Q: What does harmonic transition-state theory on r²SCAN+rVV10//rev-vdW-DF2 give for MoOCl* → MoO* + Cl* on Mo(110) (remark: the same calculation in rev-vdW-DF2 missed its lab check on barriers)?
A: The log10 of the forward rate constant in s⁻¹ (200 °C) is 8.5, the log10 of the forward rate constant in s⁻¹ (300 °C) is 9.2, the log10 of the forward rate constant in s⁻¹ (400 °C) is 9.7 and the log10 of the backward rate constant in s⁻¹ (300 °C, per site at unit coverages) is 10.3.

Task: estimate the harmonic transition-state theory on rev-vdW-DF2 result for CF₃C(O)CCOH* → CF₃C(O)CCO* + H* on Ir(211) (remark: this method missed its lab check on barriers).
Answer: log10 of the forward rate constant in s⁻¹ (200 °C) 6.6, log10 of the forward rate constant in s⁻¹ (300 °C) 7.8, log10 of the forward rate constant in s⁻¹ (400 °C) 8.6, log10 of the backward rate constant in s⁻¹ (300 °C, per site at unit coverages) 2.8 and log10 of the reaction probability per collision from the gas (300 °C) 0.0

Task: estimate the harmonic transition-state theory on RPBE//rev-vdW-DF2 result for the reaction star-C4* → CCC* + C* on Al/Rh-terminated RhAl(110) (star-C4: three bare carbon atoms around a fourth).
Answer: log10 of the forward rate constant in s⁻¹ (200 °C) 4.7, log10 of the forward rate constant in s⁻¹ (300 °C) 6.3, log10 of the forward rate constant in s⁻¹ (400 °C) 7.3 and log10 of the backward rate constant in s⁻¹ (300 °C, per site at unit coverages) 3.0

Task: estimate the harmonic transition-state theory on rev-vdW-DF2 result for the reaction CHCCHCO* → CCCHCO* + H* on Co(0001) (remark: this method missed its lab check on barriers).
Answer: log10 of the forward rate constant in s⁻¹ (200 °C) 3.7, log10 of the forward rate constant in s⁻¹ (300 °C) 5.5, log10 of the forward rate constant in s⁻¹ (400 °C) 6.7, log10 of the backward rate constant in s⁻¹ (300 °C, per site at unit coverages) 7.6 and log10 of the reaction probability per collision from the gas (300 °C) 0.0

Task: estimate the harmonic transition-state theory on optB88-vdW//rev-vdW-DF2 result for the reaction HfCp(NH)* → HfCpN* + H* on Hf/N-terminated HfN(100) (remark: the same calculation in rev-vdW-DF2 missed its lab check on barriers; the program warned about an electronic state; the barrier may be too low, as DFT didn't follow the whole path).
Answer: log10 of the forward rate constant in s⁻¹ (200 °C) 2.5, log10 of the forward rate constant in s⁻¹ (300 °C) 4.3, log10 of the forward rate constant in s⁻¹ (400 °C) 5.5 and log10 of the backward rate constant in s⁻¹ (300 °C, per site at unit coverages) 6.9

Q: What does harmonic transition-state theory on rev-vdW-DF2 give for CH₃CH(CH₃)NCHCHNH(ads) → CH₃CH(CH₃)NCHCHN(ads) + H(ads) on NiSi(111) with mixed Ni/Si termination (remark: this method missed its lab check on barriers; the surface itself rearranges)?
A: The log10 of the forward rate constant in s⁻¹ (200 °C) is 2.3, the log10 of the forward rate constant in s⁻¹ (300 °C) is 4.4 and the log10 of the forward rate constant in s⁻¹ (400 °C) is 5.9.

Q: What does harmonic transition-state theory on rev-vdW-DF2 give for H atom transfer from adsorbed CH₃C(CH)N to the Al-terminated Al₃Ta(110) surface, leaving CH₃C(C)N* (remark: this method missed its lab check on barriers; no saddle, as the path falls straight to the products)?
A: The log10 of the forward rate constant in s⁻¹ (200 °C) is -2.3, the log10 of the forward rate constant in s⁻¹ (300 °C) is 0.2, the log10 of the forward rate constant in s⁻¹ (400 °C) is 1.9 and the log10 of the backward rate constant in s⁻¹ (300 °C, per site at unit coverages) is 3.4.

Task: estimate the harmonic transition-state theory on RPBE//rev-vdW-DF2 result for the CHC(CH)OH* fragmentation step giving CHCOH* + CH* on an Ni(111) slab (remark: the barrier may be too low, as DFT didn't follow the whole path).
Answer: log10 of the forward rate constant in s⁻¹ (200 °C) 4.0, log10 of the forward rate constant in s⁻¹ (300 °C) 5.6, log10 of the forward rate constant in s⁻¹ (400 °C) 6.6 and log10 of the backward rate constant in s⁻¹ (300 °C, per site at unit coverages) 4.1

Q: What does harmonic transition-state theory on RPBE//rev-vdW-DF2 give for the reaction Al(CH3)3* → Al(CH3)2* + CH3* on Al/Sc-terminated Al3Sc(111) precovered with 8.6 Cl per nm² (A = 1.16 nm²) (remark: may be too fast, as any rise to the separated fragments isn't counted; the reactant is unbound in this method, so this means little)?
A: The log10 of the forward rate constant in s⁻¹ (200 °C) is -7.6, the log10 of the forward rate constant in s⁻¹ (300 °C) is -4.4 and the log10 of the forward rate constant in s⁻¹ (400 °C) is -2.2.

Q: What does harmonic transition-state theory on RPBE//rev-vdW-DF2 give for the reaction tmm* → CH2CCH2* + CH2* on Cu(111) (tmm: trimethylenemethane) (remark: the saddle has no imaginary mode on a rigid slab)?
A: The log10 of the forward rate constant in s⁻¹ (200 °C) is -8.7, the log10 of the forward rate constant in s⁻¹ (300 °C) is -4.9, the log10 of the forward rate constant in s⁻¹ (400 °C) is -2.3 and the log10 of the backward rate constant in s⁻¹ (300 °C, per site at unit coverages) is 9.8.

Task: estimate the harmonic transition-state theory on RPBE//rev-vdW-DF2 result for the reaction Ru(PF3)2* → Ru(PF3)* + PF3* on Ru(0001) (remark: an earlier saddle may be higher).
Answer: log10 of the forward rate constant in s⁻¹ (200 °C) 9.1, log10 of the forward rate constant in s⁻¹ (300 °C) 9.7 and log10 of the forward rate constant in s⁻¹ (400 °C) 10.1

Task: estimate the harmonic transition-state theory on optB88-vdW//rev-vdW-DF2 result for the reaction TiI4* + AlI2* → AlI3* + TiI3* on Al-terminated γ-TiAl(110) (remark: the same calculation in rev-vdW-DF2 missed its lab check on barriers; an adsorbed state has a lower form, perhaps behind a barrier; the path may rise further; a lower minimum lies just before the saddle; only an estimate, as no saddle converged; a reactant or product has no intact minimum; further bonds break past the saddle).
Answer: log10 of the forward rate constant in s⁻¹ (200 °C, per site at unit coverages) 12.4, log10 of the forward rate constant in s⁻¹ (300 °C, per site at unit coverages) 12.4 and log10 of the forward rate constant in s⁻¹ (400 °C, per site at unit coverages) 12.4

Q: What does harmonic transition-state theory on optB88-vdW//rev-vdW-DF2 give for RhCl(CO)(ads) → RhCl(ads) + CO(ads) on O-covered Rh(111), initial O coverage 7.9 atoms nm⁻² (A = 1.01 nm²) (remark: the same calculation in rev-vdW-DF2 missed its lab check on clean surfaces' barriers; the layer rearranges into a higher form than its reference, and a lower one may exist; the barrier may be too high, as the path starts above the reactants' lowest state; the search may have missed a lower arrangement of the layer)?
A: The log10 of the forward rate constant in s⁻¹ (200 °C) is 1.9, the log10 of the forward rate constant in s⁻¹ (300 °C) is 3.8, the log10 of the forward rate constant in s⁻¹ (400 °C) is 5.1 and the log10 of the backward rate constant in s⁻¹ (300 °C, per site at unit coverages) is 5.6.

Task: estimate the harmonic transition-state theory on r²SCAN+rVV10//rev-vdW-DF2 result for the Langmuir–Hinshelwood step NH* + O* → OH* + N* on Si-terminated Mo₅Si₃(110) (remark: the same calculation in rev-vdW-DF2 missed its lab check on barriers).
Answer: log10 of the forward rate constant in s⁻¹ (200 °C, per site at unit coverages) -7.2, log10 of the forward rate constant in s⁻¹ (300 °C, per site at unit coverages) -3.6, log10 of the forward rate constant in s⁻¹ (400 °C, per site at unit coverages) -1.0 and log10 of the backward rate constant in s⁻¹ (300 °C, per site at unit coverages) 4.7

Q: What does harmonic transition-state theory on RPBE//rev-vdW-DF2 give for H loss from CH₃CC* to give CH₂CC* and H* on Si-terminated C49-TiSi₂(021) (a axis shortest, b axis longest)?
A: The log10 of the forward rate constant in s⁻¹ (200 °C) is -0.1, the log10 of the forward rate constant in s⁻¹ (300 °C) is 2.1, the log10 of the forward rate constant in s⁻¹ (400 °C) is 3.7 and the log10 of the backward rate constant in s⁻¹ (300 °C, per site at unit coverages) is 4.3.

Task: estimate the harmonic transition-state theory on rev-vdW-DF2 result for the reaction NbCp(CO)2* → NbCp(CO)* + CO* on Si-terminated NbSi2(10-12) (remark: this method missed its lab check on barriers; the surface itself rearranges).
Answer: log10 of the forward rate constant in s⁻¹ (200 °C) 9.1, log10 of the forward rate constant in s⁻¹ (300 °C) 9.8, log10 of the forward rate constant in s⁻¹ (400 °C) 10.2 and log10 of the backward rate constant in s⁻¹ (300 °C, per site at unit coverages) 4.4

Q: What does harmonic transition-state theory on rev-vdW-DF2 give for the step in which adsorbed WOCl₄ and adsorbed SiI₃ react to give adsorbed WOCl₃ and adsorbed SiClI₃ on Si-terminated tetragonal WSi₂(112) (remark: this method missed its lab check on barriers; close to its periodic image, so may depend on the cell's size; the barrier may be far too high, as the path may not begin at the reactant's lowest pose; only an estimate, as no saddle converged; further bonds break past the saddle)?
A: The log10 of the forward rate constant in s⁻¹ (200 °C, per site at unit coverages) is 1.9, the log10 of the forward rate constant in s⁻¹ (300 °C, per site at unit coverages) is 3.8 and the log10 of the forward rate constant in s⁻¹ (400 °C, per site at unit coverages) is 5.2.

Task: estimate the harmonic transition-state theory on rev-vdW-DF2 result for the reaction Al(N(CH3)2)I2* → AlI2* + N(CH3)2* on Al-terminated θ-CuAl2(001) (remark: this method missed its lab check on barriers).
Answer: log10 of the forward rate constant in s⁻¹ (200 °C) 4.4, log10 of the forward rate constant in s⁻¹ (300 °C) 6.0, log10 of the forward rate constant in s⁻¹ (400 °C) 7.1, log10 of the backward rate constant in s⁻¹ (300 °C, per site at unit coverages) 7.3 and log10 of the reaction probability per collision from the gas (300 °C) 0.0

Q: What does harmonic transition-state theory on RPBE//rev-vdW-DF2 give for the reaction Mo(NH)F5* → Mo(HF)NF4* on Mo/N-terminated β-Mo2N(001) (remark: a lower path, on which other bonds change too, may exist)?
A: The log10 of the forward rate constant in s⁻¹ (200 °C) is 0.8, the log10 of the forward rate constant in s⁻¹ (300 °C) is 2.9, the log10 of the forward rate constant in s⁻¹ (400 °C) is 4.4 and the log10 of the backward rate constant in s⁻¹ (300 °C) is 13.0.

Q: What does harmonic transition-state theory on optB88-vdW//rev-vdW-DF2 give for the dissociation of Ta(N(CH₃)₂)* into Ta* and N(CH₃)₂* on Si-terminated TaSi₂(101̄2) (remark: the same calculation in rev-vdW-DF2 missed its lab check on barriers; the surface itself rearranges)?
A: The log10 of the forward rate constant in s⁻¹ (200 °C) is -1.3, the log10 of the forward rate constant in s⁻¹ (300 °C) is 1.0, the log10 of the forward rate constant in s⁻¹ (400 °C) is 2.5 and the log10 of the backward rate constant in s⁻¹ (300 °C, per site at unit coverages) is 9.0.

Task: estimate the harmonic transition-state theory on rev-vdW-DF2 result for the reaction Al(dmap)(CH3)* → Al(CH3)* + dmap* on Al/Ni-terminated NiAl(110) (dmap: 1-dimethylamino-2-propoxide) (remark: this method missed its lab check on barriers; no saddle was found on the path).
Answer: log10 of the forward rate constant in s⁻¹ (200 °C) 4.7, log10 of the forward rate constant in s⁻¹ (300 °C) 6.4, log10 of the forward rate constant in s⁻¹ (400 °C) 7.7 and log10 of the backward rate constant in s⁻¹ (300 °C, per site at unit coverages) 11.8

Q: What does harmonic transition-state theory on optB88-vdW//rev-vdW-DF2 give for Al–CH₃CH(CH₂)CH₃ bond cleavage in Al(CH₃CH(CH₂)CH₃)2Br* giving Al(CH₃CH(CH₂)CH₃)Br* + CH₃CH(CH₂)CH₃* on the Al termination of Al₃Ti(110) (remark: the same calculation in rev-vdW-DF2 missed its lab check on barriers; no saddle, as the path falls straight to the products)?
A: The log10 of the forward rate constant in s⁻¹ (200 °C) is 13.0, the log10 of the forward rate constant in s⁻¹ (300 °C) is 13.1, the log10 of the forward rate constant in s⁻¹ (400 °C) is 13.1, the log10 of the backward rate constant in s⁻¹ (300 °C, per site at unit coverages) is 9.3 and the log10 of the reaction probability per collision from the gas (300 °C) is 0.0.

Q: What does harmonic transition-state theory on rev-vdW-DF2 give for ligand loss from Mo(N(CH₃)₂)3* to give Mo(N(CH₃)₂)2* and N(CH₃)₂* on silicon-terminated Mo₃Si(110) (remark: this method missed its lab check on barriers)?
A: The log10 of the forward rate constant in s⁻¹ (200 °C) is 8.9, the log10 of the forward rate constant in s⁻¹ (300 °C) is 9.7, the log10 of the forward rate constant in s⁻¹ (400 °C) is 10.2 and the log10 of the backward rate constant in s⁻¹ (300 °C, per site at unit coverages) is 5.3.

Q: What does harmonic transition-state theory on r²SCAN+rVV10//rev-vdW-DF2 give for the SiHF₃* → SiHF₂* + F* step on the Ni-terminated δ-Ni₂Si(100) slab (axes b < a < c) (remark: the same calculation in rev-vdW-DF2 missed its lab check on barriers; it probably has a faster way to split)?
A: The log10 of the forward rate constant in s⁻¹ (200 °C) is 3.4, the log10 of the forward rate constant in s⁻¹ (300 °C) is 5.1, the log10 of the forward rate constant in s⁻¹ (400 °C) is 6.2, the log10 of the backward rate constant in s⁻¹ (300 °C, per site at unit coverages) is 7.5 and the log10 of the reaction probability per collision from the gas (300 °C) is -0.1.